First-principles data

1. Si(100)-(2×1), with one Cl on each dimer atom, then modified (Cl replaced by F: 3.4 per nm²), recoil ejection of SiF from the surface, kick along the outward normal to the group SiF as a whole, which has 3 Si-Si bonds to the surface and whose Si lies 1.93 Å below the highest atom, 1.18 nm² cell at 0 K, one trajectory after a recoil of 8.091 eV: r²SCAN molecular dynamics magnetic moment summed over the atomic spheres of the SiF at 112.05 fs 0.19 Bohr magnetons, magnetic moment summed over the atomic spheres of the SiF at 141.48 fs 0.22 Bohr magnetons